Computed values

As measured, Gd (phase not stated) has a saturation moment per atom of 7.55 μB (saturation moment of metal). When dhcp Gd [P63/mmc] is calculated with r2SCAN, the net magnetic moment μ is 0.00 Bohr magnetons per atom.